* BaCaTi₂O₆ (space group P4/mmm), +0.8% [110] uniaxial strain: PBE electron effective mass m* 0.60 m_0
* MgZnSSe (space group P3m1), on the lattice of CdZnSSe: PBEsol electron effective mass m* 0.16 m_0
* NaY₂FeO₆ (space group R3̄), ε = +3% along [0001], all other strain components zero: PBEsol electron effective mass m* 1.66 m_0
* TiCoBi (space group F4̄3m), in the unit cell of ZrCoBi: mBJ (remark: doubtful) electron effective mass m* 1.36 m_0
* BaCaZr2O6 (space group I-42m): r²SCAN electron effective mass m* 0.97 m_0
* Al₂Ga₂P₃As (space group Pm), at a pressure of 1 GPa: GLLB-SC electron effective mass m* 0.31 m_0
* Tl2As2SnS6 (space group P-3), -2.4% biaxial strain in the (0001) plane: r²SCAN electron effective mass m* 0.40 m_0
* HfGeO₄ (hafnium germanate) (space group R3̄m): WC electron effective mass m* 0.38 m_0
* Tl₂Na₂OBr₂ (space group I4/mmm): PBE+D3(BJ) electron effective mass m* 0.61 m_0
* KNCO (space group R3m): LDA electron effective mass m* 0.65 m_0
* Sn3S2Se4 (space group R3): PBE+D3(BJ) electron effective mass m* 0.29 m_0
* Ti₃SiO₈ (space group P2/m): PBEsol electron effective mass m* 0.94 m_0
* WMoS₄ (space group P6̄m2): LDA electron effective mass m* 0.51 m_0
* YTlO₃ (space group R32): LDA electron effective mass m* 0.25 m_0
* Rb2AgInCl6 double perovskite (space group Fm-3m), -0.5% biaxial strain in the (001) plane: r²SCAN electron effective mass m* 0.30 m_0
* LaScSi₂O₇ (space group C2): revPBE electron effective mass m* 2.47 m_0
* Cd₁₀SSe₈Te (space group Cm): PBEsol+D3(BJ) electron effective mass m* 0.05 m_0
* ferroelectric LiNbO3 (space group R3c), -3% uniaxial strain along [1-100]: PBEsol electron effective mass m* 1.11 m_0
* TiSiC₂ (space group Cm), +2.4% biaxial strain parallel to (001): r²SCAN (remark: doubtful) electron effective mass m* 6.74 m_0
* zinc-blende aluminum monophosphide (space group F4̄3m), in the unit cell of GaP: rSCAN electron effective mass m* 0.32 m_0
* GaAlP₂ (space group P3m1), +0.5% [0001] uniaxial strain: PBE electron effective mass m* 0.30 m_0
* theta-aluminum(III) oxide, +0.8% biaxial strain parallel to (001): LDA electron effective mass m* 0.38 m_0
* In₃GaTeSe₃ (space group P3m1): PBEsol+D3(BJ) (remark: doubtful: the gap is so narrow that the bands may be inverted) electron effective mass m* 0.06 m_0
* Mg₂SnGeN₄ (space group Pc): PBE electron effective mass m* 0.21 m_0
* CdCl₂ (cadmium dichloride), free-standing 2D crystal: WC electron effective mass m* 0.49 m_0
* KLaO2 (space group R-3m): PBE+D3 electron effective mass m* 0.82 m_0
* TiWO₅ (space group I4mm): PBE (remark: doubtful) electron effective mass m* 0.37 m_0
* Si₂GeO₆ (space group C222), +1% biaxial strain parallel to (001): GLLB-SC electron effective mass m* 0.60 m_0
* In₃AlO₆ (space group Cm): PBE+D3 electron effective mass m* 0.18 m_0
* PbSn₃O₄ (space group Cm), at a pressure of 1 GPa: GLLB-SC electron effective mass m* 0.32 m_0
* TaSbO₅ (space group Amm2): PBEsol electron effective mass m* 0.47 m_0
* BaSnN₂C₂S₂Cl₂ (space group Pm), +1.6% equibiaxial strain in (001), other strain components zero: PBE electron effective mass m* 0.94 m_0